Calculated properties

Calculations on Pca2₁ ZrO2 with Ca on 6.25% and Nb on 12.5% of the cation sites (stress-free, one quasi-random Zr26Nb4Ca2O64 cell, single domain, axis 1 the long one and 3 along the polarization as counted from fluorite) with HSE06 (remark: not checked against measurements) yield a C11 of 283 GPa, a C22 of 375 GPa, a C33 of 379 GPa, a C23 of 124 GPa, a C13 of 83 GPa and a C12 of 105 GPa. Calculations on ClF3 adsorbed on hydroxylated bixbyite In2O3(111), with 3.4 bridging OH per nm² (coverage 0.56 per nm², reacted: split into OFCl (with O from the surface, unbound) and 2 × F (on In), 2 Cl-F bonds opened) with HSE06-D3//r2SCAN+rVV10 (remark: not checked against measurements; other products may be lower) yield a reactive adsorption energy from the gas (negative if exothermic) of -3.07 eV. With r2SCAN, we obtain for an O atom (bonded to 2 Ga and 2 Zn at 1.83 to 2.35 Å) in amorphous Ga-Zn oxide (Ga:Zn = 1:1) (defect-free, quenched sample 8) (remark: such values missed their lab check; a learned potential made the glass) a ¹⁷O NMR quadrupolar coupling parameter C_Q of -2.74 MHz and an electric field gradient asymmetry parameter of 0.66. Calculations on a Ga atom (bonded to 4 O; 3.76 Å from the defect) at interstitial H (charge -1; as a hydroxyl; nearest metals Ga at 2.4 Å, Ga at 2.5 Å, Ga at 2.6 Å, Ga at 3.1 Å and Ga at 3.2 Å) in amorphous Ga-Zn-O with Ga:Zn = 5:1 with LAK on r2SCAN geometries (remark: such values missed their lab check; a learned potential made the glass; metals trap two of the electrons; includes a lasting rearrangement of the glass) yield a nuclear quadrupole coupling constant C_Q of ⁷¹Ga of -17.4 MHz. With RPBE on rescaled r2SCAN geometries, we obtain for the V_N–S complex in dititanium nitride [P4_2/mnm] (S next to 6 Ti, including the vacancy's formation, S taken from H2S with release of H2, removed N referred to the pure element) (remark: not checked against measurements) a solution energy E_sol excluding zero-point energy of 2.34 eV and a solution energy with zero-point vibrational energy (ZPVE) evaluated at the r2SCAN level of 2.29 eV. Calculations on the band of the antisymmetric Ga-N stretch of NH bonded to three Ga (mixed with the Ga-O stretch of OH bonded to Ga; 11 modes per cell) on (OH + H)/GaN(10-10) at full coverage (one OH atop each surface Ga, one H atop each surface N) (1.0 nm² cell) with r2SCAN+rVV10 (remark: less sure, as it couples to atoms that were held) yield an intensity-weighted band center in the harmonic approximation of 597 1/cm and a harmonic wavenumber after deuteration (H → D) of 553 1/cm. With r2SCAN+rVV10, we obtain for a W atom (bonded to 2 O and 2 Cl, and to O of the surface) of intact adsorbed WO2Cl2 on SiO2(101) (α-cristobalite, single SiOH: 4.9 nm⁻²) (coverage 0.61 per nm²) a W-O bond length (min) of 1.69 Å, a longest W–O bond of 1.72 Å, a d_W-Cl of 2.26 Å, an adsorbate–surface W–O bond length of 2.47 Å and a vertical position with respect to the top non-H surface atom prior to adsorption of 1.8 Å. Calculations on an ordered monolayer of the phosphonic acid C12H27O3P (R-PO(OH)2 → RPO3H* + H*, R = dodecyl, H* on a surface anion) on bare tetragonal SrTiO3(001), SrO-ended (3.3 molecules per nm², 1 per cell) with rev-vdW-DF2 (remark: this kind of calculation missed its lab check; such tilts were far too large; protons moved, so the layer isn't quite the equation's product; includes a rearrangement of the surface) yield a tilt angle of the tails relative to the surface normal of 55 degrees. Calculations on an O atom (bonded to 1 In, 1 Ga and 1 Zn; 2.47 Å from the defect) at an O vacancy with one H 2.9 Å away (charge -1; as H on metal; the missing O was bonded to 2 In, 1 Ga and 1 Zn; the metals nearest to the vacant site are Ga at 1.6 Å, In at 1.9 Å, Zn at 2.3 Å, In at 2.3 Å and Zn at 3.0 Å) in amorphous In-Ga-Zn oxide (In:Ga:Zn = 2:1:1) with r2SCAN (remark: not checked against measurements; a learned potential made the glass; it may ionize in a larger cell; metals trap two of the electrons, and in HSE06 such forms are almost never as stable as charge +1; without the cell's charged background, about 0.2 eV higher per unit of positive charge; with the core hole its sign may differ) yield an initial-state O 1s core-level binding energy shift relative to the O average in the defect-free film of -0.04 eV and a ΔE_B(O 1s, initial state) with respect to the same site in the defect-free cell of -0.17 eV. With TASK, we obtain for the Ti interstitial near the SiO2/Si(001) interface (model 2) (1.0 Å into the Si from interface 1, bonded to 3 O + 1 Si at charge +2, bonded to 3 O + 1 Si at charge -1) (remark: one site in one model; one charge is only metastable; not converged with the cell's size) a +2/+1 CTL with respect to the VBM of Si of -1.13 eV. With HSE06, we obtain for tantalum incorporated on the aluminum sublattice in corundum (aluminum oxide) (charge 0, spin 1, about C3 symmetry, nucleus: O with 3 Al at 1.81 to 1.97 Å and 1 Ta at 2.05 Å, 2.05 Å from the atom with the most spin, mean of 3 alike) a ¹⁷O hyperfine coupling (A_xx + A_yy + A_zz)/3 of 1.86 MHz, a ¹⁷O dipolar hyperfine coupling T (A∥ = a_iso + 2T) of 2.37 MHz, an eQV_zz/h at the ¹⁷O nucleus of 1.91 MHz, an asymmetry parameter η of 0.77, a site spin magnetisation (Voronoi-cell integration) of 0.099 electrons and a l = 1 component of the spin population in the atom's PAW sphere of 0.021 electrons. With LC-ωPBE-D3(BJ)/SMD//B3LYP-D4 with no outer waters, we obtain for the aqueous-phase complexation reaction TaO(OH)3(H2O)2 + C6H9NO6 ⇌ Ta(C6H6NO6)(OH)2(H2O) + 3 H2O (ligand, in any protonation state: nitrilotriacetate) (remark: not checked against measurements, and ωB97M-V/SMD's mean absolute error on binding constants is 9.3 log units) a decimal logarithm of the equilibrium constant K at 25 °C of 18.4. Calculations on an excess fluorine atom in a-WSi2 (in one cell, at the highest saddle of the easiest endless path, with nearby atoms Si 1.69, Si 2.31, Si 2.60 Å away, without zero-point energy) with PBEsol on rescaled r2SCAN geometries (remark: not checked against measurements; a most stable site has a host atom moved to another place, and a lower one may have been missed; an unconverged hop may be higher; for H in metallic glasses such barriers are mostly above the measured ones; a learned potential made the glass) yield an activation energy for diffusion of 2.74 eV. Calculations on a defect pair of a hydrogen interstitial and the oxygen vacancy in o-hafnia [Pca2_1] (charge -1, at a 4-fold site of O, C1 symmetry, local vibrational mode: the highest of 3) with r2SCAN yield a harmonic vibrational wavenumber of 1671 1/cm and a harmonic vibrational frequency of the deuterated defect (H → D) of 1189 1/cm. With r2SCAN+rVV10 on rescaled r2SCAN geometries, we obtain for the V_Pt–Br complex in platinum dialuminide [Fm-3m] (remark: not checked against measurements; the lowest interstitial has a host atom off its site, which may take a high barrier to reach; in the undisturbed crystal it would dissolve less, bind to vacancies much more strongly and perhaps move faster) a log10 of the vacancy concentration per host atom required to trap 50% of the Br at 100 °C of -32.0, a log10 of the vacancy concentration per host atom required to trap 50% of the Br at 400 °C of -17.6 and a log10 of the vacancy concentration per host atom required to trap 50% of the Br at 800 °C of -11.0. Calculations on cleavage on the (111) plane of ZnTe [F-43m] (cut between atomic planes 2.65 Å apart, with Zn outermost on one side and Te on the other) with HSE06 on r2SCAN geometries (remark: not checked against measurements; may depend on the slab's thickness) yield a relaxed work of separation W_sep in the 1×1 surface cell (both surfaces combined) of 1.856 J/m2.